formula  symmetry  case  functional  remark  result
ScPdSi  Pnma  r2SCAN structure, axes b < a < c  r2SCAN + SOC  -  ballistic conductance per area (across the (001) plane) 0.272 ×10¹⁵ S/m²; ballistic conductance per area (across the (100) plane) 0.300 ×10¹⁵ S/m²; ballistic conductance per area (across the (010) plane) 0.612 ×10¹⁵ S/m²; ballistic conductance per area (across the (110) plane) 0.536 ×10¹⁵ S/m²; ballistic conductance per area (across the (101) plane) 0.307 ×10¹⁵ S/m²; ballistic conductance per area (across the (011) plane) 0.554 ×10¹⁵ S/m²
otherwise adsorbate-free Ge(001)-(2×1) capped by one monolayer of Si  -  reaction H* + H* → H2(g) (recombinative desorption) at neighbouring atoms of two dimers in one row (Si-H and Si-H), 2.56 nm² simulation cell  rev-vdW-DF2//r2SCAN+rVV10  not checked against measurements; a bare dimer is flat rather than buckled in some state; a state with two lone dangling bonds may have a lower, spin-polarized form; includes a rearrangement after desorption  desorption energy of the gaseous product -0.40 eV
the gas-phase ion-pair formation e⁻ + GeMe2F2 → GeMe2F⁺ + F⁻ + e⁻  -  -  CCSD(T)//ωB97X-D3(BJ)  not checked against measurements  thermochemical threshold energy at 0 K 9.51 eV
Σ3 (110) twist grain boundary in bcc V  -  -  r²SCAN  this method missed its lab check  grain boundary energy 0.237 J/m²; excess volume per area 0.23 Å
the reaction CHC* → CH* + C* on Si-terminated ZrSi2(021) (axes c < a < b)  -  -  harmonic transition-state theory on optB88-vdW//rev-vdW-DF2  the same calculation in rev-vdW-DF2 missed its lab check on barriers  log10 of the forward rate constant in s⁻¹ (200 °C) 1.5; log10 of the forward rate constant in s⁻¹ (300 °C) 3.5; log10 of the forward rate constant in s⁻¹ (400 °C) 5.0; log10 of the backward rate constant in s⁻¹ (300 °C, per site at unit coverages) -2.9
gaseous GeEt2Cl2⁺  -  doublet, cation of: dichlorodiethylgermane  ωB97X-D3(BJ)  -  zero-point energy 3.604 eV
interstitial Cl in amorphous In-Ga oxide (In:Ga = 2:1)  -  Fermi level at the conduction band minimum, against ½Cl2  r²SCAN  a learned potential made the glass; not checked against measurements  standard deviation over sites of the formation energy (charge -1) 0.26 eV
AlN  No. 186  ordered alloy with iron at a site fraction x = 1/8 on the aluminum sublattice, wurtzite phase, neutral Al7FeN8 cell with P3m1 symmetry, under uniaxial tensile stress in the [0001] direction  r²SCAN  -  transverse strain (along [2-1-10], at 1% tensile strain) -0.2 %; transverse strain (along [2-1-10], at 2.5% tensile strain) -0.5 %; transverse strain (along [2-1-10], at 5% tensile strain) -0.9 %; transverse strain (along [2-1-10], at 7.5% tensile strain) -1.2 %; transverse strain (along [2-1-10], at 10% tensile strain) -1.4 %; transverse strain (along [2-1-10], at 12.5% tensile strain) -1.6 %
Ta2C  No. 164  vacancy-assisted Mo migration, substitutional on the Ta site, paired with V_Ta  PBEsol on r2SCAN geometries  not checked against measurements  solute-vacancy binding energy (positive if they attract) 0.08 eV
gas-phase reaction Ru(chd)(CO)2 + Si(OOH)(OSiH3)3 → RuH(OOSi(OSiH3)3)(chd)(CO)2  -  second reactant: a molecular model of a hydroperoxide; surface modeled: silica; chd: 1,3-cyclohexadiene  PW6B95-D3(BJ)//ωB97X-D3(BJ)  not checked against measurements; a species has a lower, rearranged form  reaction enthalpy at 298 K -36.9 kJ/mol
Ni3Si  Pm-3m  N migration by the interstitial mechanism, at the highest saddle for diffusion in three dimensions, N next to 1 Si and 3 Ni  r²SCAN  -  Bader charge of N -1.44 e; Bader volume of N 8.6 Å³
Ni_Ru in RuSi(110) (CsCl type, Ru/Si termination, depth 2.2 Å)  -  -  rev-vdW-DF2  -  height of Ni above the clean surface's top atoms -2.25 Å; displacement of Ni from the lattice site 0.04 Å; distance from Ni to the nearest Si 2.46 Å; distance from Ni to the nearest Ru 2.82 Å; Bader charge of Ni -0.18 e; largest displacement of a host atom 0.12 Å
slab model of the orthorhombic Pca21 HfO2 (011) surface (free-standing, 4 cation layers)  -  polar axis [001], (1×2) surface cell of 74 Å², 1 O²⁻ per cell transferred from the P− to the P+ surface, signs refer to the as-cut polarization  r2SCAN+rVV10  not checked against measurements; the film left that phase as it relaxed, and what it became depends on the search; the k-mesh can miss a band edge  ionisation energy (polarization's positive face) 6.62 eV; ionisation energy (polarization's negative face) 5.82 eV; electron affinity (polarization's positive face) 2.63 eV; electron affinity (polarization's negative face) 1.82 eV; computed band gap (counting any surface states) 3.99 eV
dissociative (e,2e) reaction of gas-phase SnBrI2 leading to neutral SnI2 and the Br⁺ ion  -  -  r2SCAN-D4//ωB97X-D3(BJ)  not checked against measurements  thermochemical threshold energy at 0 K 13.60 eV
the gas-phase ion-pair formation e⁻ + IrO(OH) → Ir(OH)⁺ + O⁻ + e⁻  -  -  CCSD(T)//ωB97X-D3(BJ)  not checked against measurements; some of this molecule's thresholds have a large triples correction  thermochemical threshold energy at 0 K 13.43 eV
pair of neutral I and Hf atoms in vacuum  -  lowest electronic state found, relative to the separated-atom limit  scalar-relativistic PBE0  not checked against measurements  interaction energy (0.9 Å apart) 461.1 eV; interaction energy (1 Å apart) 297.1 eV
CHCOH* on Ru(10-11)  -  -  rev-vdW-DF2  -  shortest bond from adsorbate C to surface Ru 2.09 Å; C-H bond length within the adsorbate 1.10 Å; C-C bond length within the adsorbate 1.42 Å; C-O bond length within the adsorbate 1.36 Å; O-H bond length within the adsorbate 0.98 Å
gaseous MoBr  -  name: molybdenum monobromide  ωB97M-V//ωB97X-D3(BJ)  not checked against measurements; includes a large, rough spin-orbit shift  vertical ionization energy 7.99 eV; adiabatic ionization energy 7.95 eV
[AsO3(HO2)]²⁻ anion in water  -  tetrahedral, singlet, ligand bound by 1 O, protonated at O; ligand, in any protonation state: peroxide  B3LYP-D4/C-PCM with no outer waters  -  O-H bond length of the most positive H 0.998 Å; zero-point energy 65.9 kJ/mol; coordination number of As 4
clean Mo(110)  -  full inhibitor layer of methoxytrimethylsilane (bound by SiMe3(OMe) → SiC4H11O* + ½ H2), grafting density 2.6 molecules/nm², 1.54 nm² simulation cell  RPBE//r2SCAN+rVV10  r2SCAN+rVV10 missed its lab check on layers' densities and losses  mean reaction energy per molecule 0.41 eV; reaction energy of putting back the most weakly held molecule 0.74 eV
bare RuAl (110) substrate  -  C atom (bonded to 2 H, N and C) of intact adsorbed HNEtMe, coverage 1.00 × 10¹⁴ cm⁻²  RPBE ΔSCF on r2SCAN+rVV10 geometries  its lab check passed, but had no case like this  core-level C 1s binding energy (from the Fermi level, calibrated to one measured line) 286.17 eV
gas-phase reaction ZnH(SMe) → Zn + MeSH  -  -  r2SCAN-D4//PBE0-D3(BJ)  not checked against measurements  activation enthalpy at 298 K (one step) 235.1 kJ/mol
reaction WClBr3(g) + e⁻ → WClBr2(g) + Br⁻(g)  -  -  B2GP-PLYP-D3(BJ)//ωB97X-D3(BJ)  not checked against measurements  thermochemical threshold energy at 0 K 0.20 eV
the gas-phase dissociative ionization e⁻ + SiF4(NMe3) → SiF3(NMe3)⁺ + F + 2 e⁻  -  -  ωB97M-V//ωB97X-D3(BJ)  not checked against measurements  thermochemical threshold energy at 0 K 11.61 eV
amorphous InGaO_x (In/Ga = 3/1)  -  O atom (bonded to 2 In and 1 Ga; 3.24 Å from the defect) at an O vacancy (charge +2; the missing O was bonded to 4 In; nearest metals In at 2.4 Å, In at 2.5 Å, In at 2.6 Å, In at 3.1 Å and In at 3.2 Å)  HSE06 on r2SCAN geometries  such values missed their lab check; a learned potential made the glass; includes a lasting rearrangement of the glass  quadrupole coupling C_Q of ¹⁷O 4.51 MHz
gas-phase ion-pair formation e⁻ + Mo(NtBu)H → Mo(NtBu)⁺ + H⁻ + e⁻  -  -  ωB97M-V//ωB97X-D3(BJ)  not checked against measurements  thermochemical threshold energy at 0 K 8.24 eV
amorphous InGaZnO4 (cooled at 270 K/ps)  -  Ga atom (bonded to 4 O at 1.80 to 1.89 Å), defect-free, quenched sample 6  r2SCAN with semicore states  such values missed their lab check; a learned potential made the glass  quadrupole coupling C_Q of ⁷¹Ga 22.2 MHz
In on As's site near the interface of Al2O3 on In-terminated InAs(001)  -  5.1 Å into the InAs from interface 1, the upper cation-terminated (001) face of InAs against Al2O3, at a site bonded to 4 In  HISS  one site in one model; one charge is only metastable; the same calculation in HSE06 missed its lab check  transition level above valence band of InAs (-1/-2) 1.04 eV
reaction W(Cp)* + O* → W(cyclo[CCHCHCHCH])* + OH* on W(110)  -  -  harmonic transition-state theory on r2SCAN+rVV10//rev-vdW-DF2  the same calculation in rev-vdW-DF2 missed its lab check on barriers  log10 of the forward rate constant in s⁻¹ (200 °C, per site at unit coverages) -2.6; log10 of the forward rate constant in s⁻¹ (300 °C, per site at unit coverages) 0.0; log10 of the forward rate constant in s⁻¹ (400 °C, per site at unit coverages) 1.8; log10 of the backward rate constant in s⁻¹ (300 °C, per site at unit coverages) 8.0
amorphous GaZnO_x (Ga/Zn = 1/5)  -  Ga atom (neighbours O at 1.82, 1.85 and 1.86 Å; nearest metal Ga at 2.90 Å; 2.0 Å from the defect) with the most spin in its sphere at an O vacancy (charge +1; the missing O was bonded to 2 Ga and 1 Zn; nearest metals Ga at 1.8 Å, Ga at 2.0 Å, Zn at 2.6 Å, Zn at 3.0 Å and Zn at 3.4 Å)  r²SCAN  a learned potential made the glass; this form is never the stable one in HSE06  net s spin on the atom (in its PAW sphere) 0.041 electrons; net p spin on the atom (in its PAW sphere) 0.069 electrons; net d spin on the atom (in its PAW sphere) 0.013 electrons
SiH4 on 4H-SiC(0001) terminated by one H atom per surface Si atom  -  molecular adsorption, coverage 1.02 nm⁻²  RPA@PBEsol//r2SCAN+rVV10  not checked against measurements  adsorption energy (negative if bound) -0.09 eV
loss of H⁺ from [Y(HO2)(H2O)6]²⁺ to form [Y(HO2)(OH)(H2O)5]⁺ in aqueous solution  -  ligand, in any protonation state: peroxide  PBE0-D3(BJ)/SMD//B3LYP-D4 with no outer waters and a literature proton hydration energy  the same calculation in ωB97M-V/SMD missed its lab check; the method's mean absolute error on like measurements is 4.1 log units  pKa at 25 °C 11.0